Crystal & Space group & Case & Method & Remark & Result & experimental value \\
\hline
B1 aluminum nitride & - & antimony substituting for aluminum, sublattice concentration 1/27 & HSE06 & - & theoretical widest gap near the Fermi level 3.321 eV; theoretical gap between filled and empty levels 3.321 eV & undoped AlN (hexagonal, P63mc): band gap = 6.28 eV (0 K) \\
monoclinic TaRh(001) slab & P2/m & t$_{film}$ = 11.3 Å & r2SCAN+SOC & - & theoretical band gap 0.0 eV & bulk TaRh (phase not stated): band gap = 0 eV (a metal, no gap) \\
Ga5Al7 & C2/m & (100) surface, 13.1 Å film & r2SCAN & - & mean distance to the nearest neighbour 2.801 Å; distance between the film's outermost nuclei 11.63 Å; shortest distance between two atoms 2.768 Å & - \\
ZrSi2 & P21/m & - & LDA & - & density of states within about 0.4 eV of the Fermi level 0.295 states/eV per atom & - \\
monoclinic FeCo$_2$InN & P2/m & aluminum substituting for cobalt, sublattice concentration 1/12 & PBEsol & - & substitution energy 0.5 eV & - \\
monoclinic TiRuO$_3$(110) slab & P2$_1$/m & t$_{film}$ = 10.8 Å & PBEsol+U & doubtful: it includes the strain energy of another functional's geometry & surface energy 1.2 J/m² & - \\
La2Rh2Pd & P4/mbm & (101) surface, 12.0 Å film & EV93 & - & theoretical band gap 0.0 eV & - \\
monoclinic Ag$_2$Al & P2$_1$/m & - & r2SCAN & - & energy of formation 0.0 eV per atom & - \\
monoclinic BePbZn$_6$S$_8$ & Cm & neutral beryllium antisite on the zinc site (site 3 of 6), 32-atom supercell, referenced to the pure elements & r2SCAN+rVV10 & - & defect formation energy -0.2 eV & - \\
monoclinic InSbSTe$_2$ & Pm & - & PET-MAD-S 1.6+D3(BJ) (machine-learned potential) & - & lowest optical phonon at the zone centre (negative if imaginary) 38.42 cm⁻¹ & - \\
Mg2Cd2Zn4Te5Se3 & Pm & - & PET-OMat-S+D3(BJ) (machine-learned potential) & - & transverse speed of sound in a polycrystal 1.805 km/s; elastic Debye temperature 197.2 K & - \\
ZrSnS4 & C2/m & sheet, 1 layer & HISS & - & theoretical band gap 2.5 eV & - \\
tetragonal Rb$_2$NbO$_3$F(100) slab & I4mm & t$_{film}$ = 10.0 Å & LDA & doubtful: it includes the strain energy of another functional's geometry & surface energy 0.9 J/m² & - \\
CaMgCu & Pbcm & (100) surface, 17.1 Å film & HSE06 & - & work function 2.9 eV & - \\
hexagonal NbPdGe & P$\bar{6}$2m & neutral niobium antisite on the palladium site, 27 atoms per supercell & AM05 & - & density of states within about 0.4 eV of the Fermi level 0.639 states/eV per atom & - \\
Au3Sn4 & C2/m & (100) surface, 3.8 Å film & HSEsol & - & work function 4.6 eV & - \\